NiCu8Sb3 (I-4m2)
functional: DFT-r2SCAN
remark: doubtful
electronic DOS in a window of about ±0.4 eV centered on the Fermi energy: 0.338 states/eV per atom